Calculated properties

We ran HSE06 ΔSCF on r2SCAN geometries on Cd on Ga's site next to interstitial Ga in wurtzite GaN (space group P63mc) (charge +2, atom: Ga with 4 N at 1.85 to 2.06 Å, 1 Cd at 2.40 Å and 3 Ga at 2.55 to 2.66 Å, part of the defect) (remark: such values missed their lab check, which had only other elements) and found that its ΔBE(Ga 2p) vs. defect-free bulk is 1.83 eV.
We ran r2SCAN+rVV10 on the etch step (*O)2SiF2 + HCl(g) → (*O)SiClF2 + *OH (HCl breaking the Si-O back bond; once the site has reacted with 1 HF) on α-cristobalite SiO2(101) with 4.9 × 10¹⁴ NH2 cm⁻² (supercell cross-section 1.63 nm²) (remark: the surface is metastable, as it has a lower form) and found that its position of the slab's highest filled level prior to reaction, with the vacuum level set to zero is -6.10 eV, its energy of the lowest unoccupied state of the initial slab, referenced to vacuum is -0.73 eV and its shift in the cell's outward dipole moment in the adsorbed-product state, referenced to the surface before the step is -0.02 e Å.
We ran r2SCAN+rVV10 on rescaled rev-vdW-DF2 geometries on the γ-TiAl(110) slab with one H-for-Al substitution 2.7 Å from its Al-terminated surface (indices of the four-atom cell, H sits at the side of the vacancy, whose formation is included) (remark: the same calculation in rev-vdW-DF2 missed its lab check on pure metals; the slab may have a lower magnetic state) and found that its substitution energy of H for Al, H from gaseous ½ H2, Al returned to solid Al is 2.32 eV and its segregation energy E_seg with respect to the same type of site at a depth of 5.5 Å (negative if this site is favoured) is 0.10 eV.
When RuH(PF3)(ads) → Ru(PF3)(ads) + H(ads) on RuAl(110) with mixed Al/Ru termination is calculated with RPBE//rev-vdW-DF2 (remark: this method puts whole depositions too far uphill; a ligand is bound by another atom than usual), the surface reaction energy ΔE, each adsorbate in its own cell is 0.15 eV.
We ran PBEsol on diffusive transport of copper along the Σ3[1-10](112) symmetric tilt GB in iridium (fcc) (remark: the same calculation in r2SCAN missed its lab check) and found that its E(substitutional Cu) − E(most stable Cu state there) is 0.00 eV, its excess energy of the Cu_Ir–V_Ir defect complex over the most favorable Cu state there is 1.70 eV and its relative stability of the Cu interstitial/interstitialcy (energy above the lowest-energy Cu state there) is 2.40 eV.
We ran PBEsol on r2SCAN geometries on an Fe atom dissolved interstitially in amorphous Si3N4 (charge state q = +3, electron chemical potential at midgap, average over the cells' most stable sites) (remark: not checked against measurements; a learned potential made the glass; charge or spin leaves the guest in some cells; the guest binds to a flaw of the glass in some cells) and found that its heat of solution relative to bulk Fe is 4.28 eV and its solution energy relative to a free iron atom is -1.37 eV.
When B(C)-V(C) in diamond (C) (M_tot = 1 μ_B at q = -2, M_tot = 0 μ_B at q = -3) is calculated with DD-r2SCAN (remark: the pair isn't bound at some charges; an unsure charge correction), the configuration-coordinate difference ΔQ between the q = -2 and q = -3 equilibrium geometries is 0.63 amu^½ Å and the max. atomic displacement, -2/-3 is 0.13 Å.
We ran r2SCAN on 4H-SiC (P63mc) with Se on 6.25% of the Si sites (3.0×10²¹ cm⁻³) (periodic array of neutral dopants, site beside 4 C (quasi-cubic), at the undoped r2SCAN lattice, site symmetry m) (remark: not checked against measurements; another form is close in energy, and other methods may prefer it) and found that its mean bond distance between the selenium atom and its first neighbours is 2.083 Å, its shortest nearest-neighbour bond length at the selenium atom is 1.940 Å, its longest bond length around Se is 2.445 Å, its off-centre displacement of selenium is 0.17 Å, its mean radius R1 of the replaced atom's first coordination shell in the dopant-free host is 1.885 Å and its average linear lattice expansion if the cell were free to relax is 0.789 %.
We ran r2SCAN+rVV10//rev-vdW-DF2 on RuO4* → RuO3* + O* on Ru/Si-terminated CsCl-type RuSi(110) with 12.3 O/nm² preadsorbed (cell cross-section 0.97 nm^2) (remark: the same calculation in rev-vdW-DF2 missed its lab check on clean surfaces' barriers; the surface itself rearranges; the layer rearranges into a higher form than its reference, and a lower one may exist; an adsorbed state may be short-lived; the layer has a lower arrangement that the search missed; the barrier may be too high, as the path starts above the reactants' lowest state; the search may have missed a lower arrangement of the layer; may include a further rebuilding of the surface; an earlier saddle may be higher) and found that its reaction barrier measured from the adsorbed reactant is 0.86 eV.
We ran CCSD(T)//ωB97X-D3(BJ) on the gas-phase dissociation Hf(GeH3)Cl3 → Hf(GeH3)Cl2 + Cl (remark: not checked against measurements) and found that its bond dissociation energy at 0 K is 5.40 eV.
When the reaction Ru(CH3)Cp(CO)2* → Ru(CH2)Cp(CO)2* + H* on Ru(0001) precovered with 10.1 O per nm² (1.59 nm² cell) is calculated with rev-vdW-DF2 (remark: this method missed its lab check on clean surfaces' barriers; any barrier to entering the layer is left out), the apparent activation barrier, referenced to the gas-phase reactant is 0.27 eV.
When a Zn atom (with a share of the trapped electrons; neighbours O at 1.93, 1.97 and 2.16 Å; nearest metal Zn at 2.38 Å; 1.95 Å from the defect) at an O vacancy (charge 0; the missing O was bonded to 5 Zn; nearest metals Zn at 1.9 Å, Zn at 2.0 Å, Zn at 2.1 Å, Zn at 2.4 Å and Zn at 2.6 Å) in amorphous ternary oxide containing gallium and zinc in a mole ratio of 1 to 5 is calculated with r2SCAN ΔSCF (remark: not checked against measurements; a learned potential made the glass), the Zn 2p core-level shift (CLS) from the mean Zn binding energy in the pristine film is 0.00 eV.